Calculated properties

At the r²SCAN+D3(BJ)-ATM level, the Ga_Al defect (next to 9 Al and 2 Ru) in RuCuAl₁₂ (Amm2, No. 38) (site fraction 1/48) shows a density of states within about 0.4 eV of the Fermi energy of 0.388 states/eV per atom.

According to DFT-r2SCAN, δ-WN (P6̄m2, No. 187) has a density of states within about 0.4 eV of the Fermi energy of 0.501 states/eV per atom.